DFT results

* IrZrP (112) surface in Imm2: r2SCAN meta-GGA surface formation energy 2.0 J m⁻²